| formula | space group | system | functional | remark | result |
|---|---|---|---|---|---|
| SiFI adsorbed on Si-terminated ZrSi2(021) (axes c < a < b) | - | - | optB88-vdW//rev-vdW-DF2 | the same calculation in rev-vdW-DF2 missed its lab check | formation energy (gas-phase reference states: HF, SiH4, HI, H2) -2.90 eV |
| TiSi2 (titanium silicide) | Fddd, No. 70 | freestanding (001) thin film (t = 1.07 nm), with a the shortest axis and c the longest, 5 atomic layers | RPBE on rescaled r2SCAN geometries | functionals differ widely on its moments | electronic density of states at the Fermi energy, N(E_F) 0.501 states/(eV atom) |
| pristine α-Al2O3(0001) | - | ordered monolayer of the thiol C12H23F3S (R-SH → RS* + H*, R = 12,12,12-trifluorododecyl, H* on a surface anion), 3.83 molecules per nm², 3 per cell | BEEF-vdW on rev-vdW-DF2 geometries | not checked against measurements; includes a rearrangement of the surface; a surface atom has sunk, which raises the work function, and another form may be as low | per-molecule reaction energy ΔE_r (from the uncoated surface and gaseous reactant, ΔE_r < 0 favorable) -1.87 eV |
| HfCl4 on clean Pt(111) | - | coverage 0.94 per nm², intact | vdW-DF2 | - | minimum Hf-Pt distance between adsorbate Hf and surface Pt 2.85 Å |
| single Al-for-Ni substitution 0.7 Å under the terminating Si plane of NiSi2(111) | - | - | r2SCAN+rVV10 on rescaled rev-vdW-DF2 geometries | the same calculation in rev-vdW-DF2 missed its lab check on pure metals | ΔE for host + Al(s) → host with Al replacing one Ni + Ni(s, ferromagnetic) 2.14 eV |
| HfZrO4 | Pc | Ga on Hf's site, net spin 0 μB at charge -1 and 1 μB at charge -2 | HSE06 | one charge is never the lowest (negative U); the host also self-traps holes; such energies were too low in their lab check | vertical optical emission energy, defect to valence band, charge -2 before capture 4.07 eV |
| Ga-doped 4H-SiC (P6₃mc, 1.0×10²¹ cm⁻³, 2.08% of C sites substituted) | - | periodic array of neutral dopants, site beside 4 Si (hexagonal), at the undoped r2SCAN lattice, site symmetry 3m, no spin-orbit coupling | HSE06 on r2SCAN geometries | not checked against measurements; another form is close in energy, and other methods may prefer it; the valence band edge is ill-defined | calculated mean energy of the lowest minority-spin impurity band in the gap (above the valence band edge) 0.76 eV; calculated bottom of the lowest minority-spin impurity band in the gap (above the valence band edge) 0.75 eV; calculated top of the lowest minority-spin impurity band in the gap (above the valence band edge) 0.78 eV; occupation of the lowest in-gap minority-spin impurity band 100 %; share on Ga of the lowest minority-spin impurity band in the gap 30 %; neighbor-atom character around Ga of the lowest in-gap impurity band in the minority-spin channel 26 % |
| bare (110) face of molybdenum | - | inhibitor layer of phenol (bound by phenol → C6H5O* + ½ H2), 1.54 nm² cell | RPBE//r2SCAN+rVV10 | r2SCAN+rVV10 missed its lab check on layers' densities and losses | ΔE_rxn per added molecule, 0 → 0.7 nm⁻² -1.13 eV; ΔE_rxn per added molecule, 0.7 → 1.3 nm⁻² -1.14 eV; ΔE_rxn per added molecule, 1.3 → 2 nm⁻² -1.81 eV; ΔE_rxn per added molecule, 2 → 2.6 nm⁻² -0.37 eV |